Simulation summary

Formula; Space group; System; Functional; Ionization potential [eV]
α-PtO2; P-3m1; sheet, 1 layer; PBEsol; 7.0